PBEsol+D3 run on Mg2SnSiN4 (I-42m), at 3 GPa finished: mean electron effective mass = 0.25 electron masses
r²SCAN run on rhombohedral Cs2SrTe2O8 (R-3m) finished: mean electron effective mass = 0.50 electron masses
N12 run on AgCa2GaTe4 (I-42m) finished: mean electron effective mass = 0.20 electron masses
HSE run on cubic Pb6SiO8 (F-43m) finished: mean electron effective mass = 0.46 electron masses
rVV10 run on rhombohedral C3I3As3 (R-3c), at 3 gigapascals finished: mean electron effective mass = 0.53 electron masses
BLYP run on MgCd3S2Se2 (R3m) finished: mean electron effective mass = 0.12 electron masses
HSE run on La2TaNbO8 (P2), +2.25% shear strain between [100] and [010] finished: mean electron effective mass = 2.56 electron masses
HSE run on SrPb2SnTe3S (Pm), +1% uniaxial strain along [100] finished: mean electron effective mass = 0.32 electron masses